Q: What does PET-OMat-S (machine-learned potential) give for ordered Si$_{1.5}$Ge$_{1.5}$N$_4$ [Pm] (biaxial ε$_∥$ = -1.2%, (001) plane)?
A: The energy difference ΔE with respect to the unstrained lattice is 4.203 meV/atom and the half-trace of the in-plane stress tensor (compression negative) is -4.842 GPa.

Q: What does MACE-MPA-0 (machine-learned potential) give for ordered NiAs$_{0.5}$Sb$_{0.5}$ [P$\bar{6}$m2] (uniaxial [11$\bar{2}$0] strain of +3%, laterally clamped)?
A: The energy difference ΔE with respect to the unstrained lattice is 7.940 meV/atom and the uniaxial tensile stress (negative in compression) is 5.110 GPa.

Task: estimate the MACE-MPA-0 (machine-learned potential) result for Zn3SSeTe [Cm] (-0.8% uniaxial strain along [010]).
Answer: energy difference ΔE with respect to the unstrained lattice 0.327 meV/atom and uniaxial tensile stress (negative in compression) -0.542 GPa

Q: What does DFT-PBEsol give for GaScY$_6$N$_8$ [P2/m] (biaxial ε$_∥$ = -1.2%, (001) plane)?
A: The energy difference ΔE with respect to the unstrained lattice is 4.810 meV/atom and the half-trace of the in-plane stress tensor (compression negative) is -4.832 GPa.